At the r2SCAN meta-GGA level, Sr on a lattice site (Sr_Si) in diamond cubic silicon shows a d_min(Sr–Si), q = +2 of 2.81 Å, a distance of the Sr atom from the lattice site, charge +2 of 1.18 Å, a d_min(Sr–Si), q = +1 of 2.81 Å, a distance of the Sr atom from the lattice site, charge +1 of 1.19 Å, a d_min(Sr–Si), q = 0 of 2.83 Å and a distance of the Sr atom from the lattice site, charge 0 of 1.20 Å.
According to r2SCAN meta-GGA, Sr substituting for C (Sr_C) in 4H-silicon carbide (site 2a, first coordination shell 4 × Si, average site–Si distance 1.89 Å) has a d_min(Sr–Si), q = +1 of 2.52 Å, a distance of the Sr atom from the lattice site, charge +1 of 0.89 Å, a d_min(Sr–C), q = -1 of 2.52 Å and a distance of the Sr atom from the lattice site, charge -1 of 0.88 Å.